## Bi4SnSiO10 (Cm, monoclinic)
DFT (r2SCAN) results
remark: doubtful: the cell and its end members may not have kept one structure
mixing enthalpy with respect to Cmc21 Bi2SnO5 and Cmc21 Bi2SiO5: 5.949 meV atom⁻¹